Calculated properties

When B1 tantalum(IV) carbide is calculated with LAK, the electronic DOS in a window of about ±0.2 eV centered on the Fermi energy is 0.301 states/eV per atom and the avg. Fermi velocity v_F is 10.18 10⁵ m/s.
When CdIn2 [Fm-3m] is calculated with BLYP+SOC, the electronic DOS in a window of about ±0.2 eV centered on the Fermi energy is 0.459 states/eV per atom.
We ran PBE+rVV10L on NbAg [Cmmm, #65] and found that its electronic DOS in a window of about ±0.2 eV centered on the Fermi energy is 0.778 states/eV per atom and its avg. Fermi velocity v_F is 5.266 10⁵ m/s.
We ran r2SCAN+SOC on Ta2PtCu [P4/mmm, #123] and found that its electronic DOS in a window of about ±0.2 eV centered on the Fermi energy is 0.846 states/eV per atom.
We ran LDA on a 2D sheet of Zr2WTiSe8 (remark: doubtful) and found that its electronic DOS in a window of about ±0.2 eV centered on the Fermi energy is 0.488 states/eV per atom.
When TaMoSTe3 [P3m1, #156] is calculated with PBE, the electronic DOS in a window of about ±0.2 eV centered on the Fermi energy is 0.634 states/eV per atom.
When ordered W0.5Mo0.5AsI [P-6m2, #187] is calculated with r²SCAN, the electronic DOS in a window of about ±0.2 eV centered on the Fermi energy is 1.025 states/eV per atom.
We ran LDA on Ru2Cu3Al3 [P-6m2, #187] and found that its electronic DOS in a window of about ±0.2 eV centered on the Fermi energy is 0.429 states/eV per atom.
We ran PBE on Nb2WCN2 [P3m1, #156] and found that its electronic DOS in a window of about ±0.2 eV centered on the Fermi energy is 0.182 states/eV per atom.
We ran revPBE on Ge2VSbTe5 [P3m1, #156] and found that its electronic DOS in a window of about ±0.2 eV centered on the Fermi energy is 0.435 states/eV per atom, its DOS spin polarization near E_F is 89.34 % and its largest single-site spin moment (m_max) is 2.163 μ_B.
We ran PBEsol on Mn2SbPb [P-6m2, #187] (-1% biaxial strain in the (0001) plane) and found that its electronic DOS in a window of about ±0.2 eV centered on the Fermi energy is 0.525 states/eV per atom, its avg. Fermi velocity v_F is 4.980 10⁵ m/s, its DOS spin polarization near E_F is -14.22 % and its largest single-site spin moment (m_max) is 3.468 μ_B.
When Au2NiIn [Pmmm] is calculated with rev-vdW-DF2, the electronic DOS in a window of about ±0.2 eV centered on the Fermi energy is 0.593 states/eV per atom and the avg. Fermi velocity v_F is 4.949 10⁵ m/s.
When Ta3W3N4 [P4mm] (-1% uniaxial strain along [110]) is calculated with PBEsol, the electronic DOS in a window of about ±0.2 eV centered on the Fermi energy is 0.278 states/eV per atom, the E_strained − E_unstrained is 2.524 meV/atom and the uniaxial stress (tension positive) is -6.993 GPa.
We ran PBE on PbCuSe2 [P4/mmm, #123] and found that its electronic DOS in a window of about ±0.2 eV centered on the Fermi energy is 0.631 states/eV per atom and its avg. Fermi velocity v_F is 4.919 10⁵ m/s.
We ran PBEsol on beta-PdZn [P4/mmm, #123] (-1.6% uniaxial strain along [001]) and found that its electronic DOS in a window of about ±0.2 eV centered on the Fermi energy is 0.216 states/eV per atom, its avg. Fermi velocity v_F is 11.17 10⁵ m/s, its E_strained − E_unstrained is 0.916 meV/atom and its uniaxial stress (tension positive) is -1.189 GPa.
When Bi2RuFeO6 [R3, #146] (+3.6% uniaxial strain along [0001]) is calculated with PBE, the electronic DOS in a window of about ±0.2 eV centered on the Fermi energy is 0.623 states/eV per atom, the DOS spin polarization near E_F is -10.81 % and the largest single-site spin moment (m_max) is 3.606 μ_B.
We ran r²SCAN on W4Cr3 [C2/m] and found that its electronic DOS in a window of about ±0.2 eV centered on the Fermi energy is 0.575 states/eV per atom.
We ran PBEsol on WCrN [P4/nmm] (-1% uniaxial strain along [110]) and found that its electronic DOS in a window of about ±0.2 eV centered on the Fermi energy is 0.515 states/eV per atom, its E_strained − E_unstrained is 2.128 meV/atom and its uniaxial stress (tension positive) is -6.846 GPa.
We ran PBE+D3(BJ) on ScPSe2Te2 [P-6m2, #187] and found that its electronic DOS in a window of about ±0.2 eV centered on the Fermi energy is 0.648 states/eV per atom.
We ran PBE on HfVO4 [P4/mmm] (at 6 GPa) and found that its electronic DOS in a window of about ±0.2 eV centered on the Fermi energy is 0.278 states/eV per atom, its DOS spin polarization near E_F is 100 % and its largest single-site spin moment (m_max) is 1.223 μ_B.
When NbWO4 [Cmmm, #65] (+0.75% uniaxial strain along [100]) is calculated with PBEsol, the electronic DOS in a window of about ±0.2 eV centered on the Fermi energy is 0.475 states/eV per atom, the E_strained − E_unstrained is 1.157 meV/atom and the uniaxial stress (tension positive) is 4.586 GPa.
When WCO [C2/m, #12] is calculated with r2SCAN+rVV10, the electronic DOS in a window of about ±0.2 eV centered on the Fermi energy is 0.350 states/eV per atom.
We ran PBEsol on TaNb2C3 [Amm2, #38] and found that its electronic DOS in a window of about ±0.2 eV centered on the Fermi energy is 0.798 states/eV per atom.
When W3Mo2 [Fmmm] is calculated with revPBE, the electronic DOS in a window of about ±0.2 eV centered on the Fermi energy is 0.498 states/eV per atom.
We ran r²SCAN on IrNi3Si4 [Pm, #6] and found that its electronic DOS in a window of about ±0.2 eV centered on the Fermi energy is 0.253 states/eV per atom.
When PbSi5 [P3m1, #156] is calculated with r²SCAN, the electronic DOS in a window of about ±0.2 eV centered on the Fermi energy is 0.099 states/eV per atom.
We ran r²SCAN on AlB2-type ThAl2 (-1.2% uniaxial strain along [0001]) and found that its electronic DOS in a window of about ±0.2 eV centered on the Fermi energy is 0.213 states/eV per atom, its avg. Fermi velocity v_F is 4.469 10⁵ m/s, its E_strained − E_unstrained is 0.890 meV/atom and its uniaxial stress (tension positive) is -0.902 GPa.
When CsCl-type CuZr is calculated with PBEsol, the electronic DOS in a window of about ±0.2 eV centered on the Fermi energy is 1.360 states/eV per atom.
When cubic titanium(IV) carbide (at 5 GPa) is calculated with rSCAN, the electronic DOS in a window of about ±0.2 eV centered on the Fermi energy is 0.129 states/eV per atom.
We ran PBEsol on IrPtGeSi [P21/m, #11] (-1.5% uniaxial strain along [010]) and found that its electronic DOS in a window of about ±0.2 eV centered on the Fermi energy is 0.151 states/eV per atom, its E_strained − E_unstrained is 2.119 meV/atom and its uniaxial stress (tension positive) is -2.912 GPa.
When ruthenarsenite (ruthenium monoarsenide) (-3% uniaxial strain along [001], other dimensions held) is calculated with SCAN, the electronic DOS in a window of about ±0.2 eV centered on the Fermi energy is 0.637 states/eV per atom.
We ran PBE on Au2CuInSb [P3m1] and found that its electronic DOS in a window of about ±0.2 eV centered on the Fermi energy is 0.366 states/eV per atom.